Ir2 Nb5 Ta1 (space group P4̄m2); N12; E_f: -0.44 eV per atom